[rev-vdW-DF2] SeTeW [No. 187], +3% (0001) biaxial strain, out-of-plane dimension fixed: average nearest-neighbor distance ⟨dNN⟩ = 2.651 Å, distance from selenium to the closest atom in its first coordination shell = 2.585 Å, d_max from Se to its first coordination shell = 2.594 Å